{"compound": "cubic perovskite yttrium orthoaluminate", "method": "HSE06", "calculated band gap E_g [eV]": 4.41}
{"compound": "trigonal ordered MoS0.25Te1.75", "space_group": "P3m1", "system": "Sb_Mo (site 2 of 4), 1 out of 12", "method": "LDA", "remark": "doubtful: it includes the strain energy of another functional's geometry", "energy of substitution [eV]": 2.66}
{"compound": "CdHgS2", "space_group": "P3m1", "system": "(11-20) surface, 4.2 Å film", "method": "PBEsol", "mean NN distance [Å]": 2.443, "extent of the slab's atomic coordinates along the surface normal [Å]": 2.465, "minimum interatomic distance [Å]": 2.440}
{"compound": "In", "system": "(0001) film, about 14 Å thick", "method": "LDA", "WF [eV]": 4.07}
{"compound": "tetragonal O8 Sn1 Zr3", "space_group": "I-42m", "method": "r2SCAN", "max. Γ phonon freq. (computed cell) [cm^-1]": 716.9}
{"compound": "tetragonal Mg2 O4 Sn1 Zn1", "space_group": "P4/mmm", "method": "PBEsol", "V/N [Å3/atom]": 11.6}
{"compound": "Co2PtNi2", "space_group": "R3m", "method": "PBE", "remark": "doubtful: it includes the strain energy of another functional's geometry", "formation energy [eV/atom]": 0.05}
{"compound": "monoclinic ordered Ge0.5Si2.5N4", "space_group": "Pm", "system": "Kr_i[0], supercell size: 28 atoms", "method": "PBE0", "calculated largest spacing between adjacent energy levels near the Fermi level [eV]": 6.378, "calculated HOMO-LUMO energy gap ΔE_HL [eV]": 6.378}
{"compound": "chalcopyrite cadmium germanium arsenide", "system": "(110) facet, 12.6-Å-thick slab", "method": "PBE", "valence band maximum below the vacuum level [eV]": 4.98}
{"compound": "PtNiGe", "space_group": "Pmmn", "system": "(100) surface, 4.2 Å film", "method": "PBEsol", "mean NN distance [Å]": 2.358, "extent of the slab's atomic coordinates along the surface normal [Å]": 3.337, "minimum interatomic distance [Å]": 2.296}
{"compound": "cubic Laves phase SrIr2", "system": "Cu_Ir, 1 out of 16", "method": "PBE", "cell length a [Å]": 7.748, "⟨d_NN⟩ (dopant site, 6-fold coordination) [Å]": 2.775, "relative change in mean atomic volume [%]": -0.107}
{"compound": "orthorhombic Mo2 Re1", "space_group": "Fmmm", "system": "(100) facet, 7.8-Å-thick slab", "method": "r2SCAN", "WF [eV]": 4.03}
{"compound": "Li", "space_group": "Im-3m", "system": "(110) surface, 9.7 Å film", "method": "PBEsol", "density of states N(E) averaged over approximately E_F ± 0.2 eV [states/eV per atom]": 0.514}
{"compound": "rhombohedral Sb1 Sc1 Se2 Te1", "space_group": "R3m", "method": "PBE+D3(BJ)", "formation energy [eV/atom]": -0.81}
{"compound": "tetragonal Pd1 Ti2 Zn1", "space_group": "P4mm", "method": "PBE", "C13 [GPa]": 114.7, "C33 [GPa]": 161.6, "C44 [GPa]": 85.36, "Voigt-Reuss-Hill Poisson ratio ν_VRH": 0.321, "longitudinal sound speed in the polycrystalline material [km s⁻¹]": 5.354, "v_t (polycrystal) [km s⁻¹]": 2.751}
{"compound": "Ir1 V1", "system": "(110)-oriented film, approximately 8 Å thick, with Pt on the outermost Ir sites", "method": "LDA", "magnetic moment [μ_B/atom]": 0.00}